Computed values

r²SCAN+D3(BJ)-ATM predicts that francium osmium fluoride (FrOsF$_6$) (R$\bar{3}$m) has a magnetic moment of 0.38 μB/atom.

HSE12 gives the Pt-Co-Al compound Pt$_2$CoAl (P4/mmm) a magnetic moment of 0.52 μB/atom.

vdW-DF-C09 predicts that copper niobium vanadium oxide (CuNbVO$_6$) (P1) has a magnetic moment of 0.11 μB/atom.

HISS predicts that Mn$_2$FeC$_6$As$_6$ (P$\bar{3}$1m) has a magnetic moment of 0.67 μB/atom.